Task: estimate the r2SCAN+rVV10 result for a surface Hf atom (bonded to 5 O, and to F and Xe of the adsorbate; 1.0 Å below the adsorbate-free surface's top heavy atom) beside reacted XeF2 (split into Xe (on Hf) and 2 × F (on Hf)) on clean (001)-oriented monoclinic HfO2 surface (0.95 nm⁻² coverage) (remark: the surface is metastable, as it has a lower form; other products may be lower).
Answer: distance from Hf to its nearest bonded O neighbour 1.95 Å, distance from Hf to its farthest bonded O neighbor 2.33 Å, hafnium–fluorine bond distance to the adsorbate 2.06 Å and hafnium–xenon bond distance to the adsorbate 3.47 Å